According to TASK, Sn_In point defect close to the interface of amorphous HfO2 on amorphous In3GaZn2O8 (a-In3GaZn2O8 side, 1.8 Å from interface 2, site with 6 O nearest neighbors) (remark: one site in one model; shallow levels aren't counted) has a thermodynamically stable charge state for all Fermi levels in the gap of amorphous In3GaZn2O8 of 1 e.